InGaZnO4 in the amorphous phase, Ga atom (bonded to 5 O; to 6 O without the defect; 2.08 Å from the defect) at an O vacancy (charge +2; the missing O was bonded to 1 In, 1 Ga and 1 Zn; nearest metals Ga at 2.1 Å, Zn at 2.1 Å, In at 2.5 Å, Ga at 3.0 Å and Zn at 3.4 Å) | r²SCAN (remark: not checked against measurements; a learned potential made the glass; without the cell's charged background, about 0.2 eV higher per unit of positive charge; with the core hole its sign may differ) | initial-state Ga 1s core-level binding energy shift relative to the Ga average in the defect-free film 0.23 eV | initial-state Ga 1s core-level shift (CLS) from the same atom's binding energy in the pristine structure 0.69 eV